First-principles data

When cubic Na3AcO3 (space group No. 221) is calculated with DFT (r2SCAN), the ion-clamped dielectric constant (r²SCAN) is 3.41.
We ran DFT (r2SCAN) on trigonal B2O3 (boron trioxide) (space group No. 145) and found that its ion-clamped dielectric constant (r²SCAN) is 2.92.
We ran DFT (r2SCAN) on orthorhombic LiPO3 (lithium metaphosphate) (space group No. 60) and found that its ion-clamped dielectric constant (r²SCAN) is 2.38.
When defect chalcopyrite cadmium gallium selenide is calculated with DFT (r2SCAN), the ion-clamped dielectric constant (r²SCAN) is 6.55. Experimentally, it has an electronic permittivity of 6.7 (in the basal plane).
When trigonal RbNaBeF4 (space group No. 143) is calculated with DFT (r2SCAN), the ion-clamped dielectric constant (r²SCAN) is 1.91.
When rhombohedral LuYCl6 (space group No. 146) is calculated with DFT (r2SCAN), the ion-clamped dielectric constant (r²SCAN) is 2.70.
When monoclinic Ba(NH2)2 (barium amide) (space group No. 12) is calculated with DFT (r2SCAN), the ion-clamped dielectric constant (r²SCAN) is 2.88.
We ran DFT (r2SCAN) on tetragonal AgAuF4 (silver tetrafluoroaurate) (space group No. 140) and found that its ion-clamped dielectric constant (r²SCAN) is 3.21.
We ran DFT (r2SCAN) on monoclinic CsKAs2O6 (space group No. 4) and found that its ion-clamped dielectric constant (r²SCAN) is 2.48.
When tetragonal Ba(AsF6)2 (barium hexafluoroarsenate) (space group No. 115) is calculated with DFT (r2SCAN), the ion-clamped dielectric constant (r²SCAN) is 1.91.
We ran DFT (r2SCAN) on tetragonal RhSbO4 (space group No. 109) and found that its ion-clamped dielectric constant (r²SCAN) is 6.73.
We ran DFT (r2SCAN) on K2PdCl4 (space group P4/mmm) and found that its ion-clamped dielectric constant (r²SCAN) is 2.74.
We ran DFT (r2SCAN) on orthorhombic LaClF2 (space group No. 63) and found that its ion-clamped dielectric constant (r²SCAN) is 3.00.
When CdInAlTe4 (space group I-4) is calculated with DFT (r2SCAN), the ion-clamped dielectric constant (r²SCAN) is 7.66.
We ran DFT (r2SCAN) on monoclinic SrScF5 (space group No. 15) and found that its ion-clamped dielectric constant (r²SCAN) is 2.06.
We ran DFT (r2SCAN) on K2Mo3O10 (space group C2/c) and found that its ion-clamped dielectric constant (r²SCAN) is 3.15.